Calculated properties

Calculations on NbAu5Ga2 [Pbam] with r2SCAN yield a net moment of 0.00 μB per atom.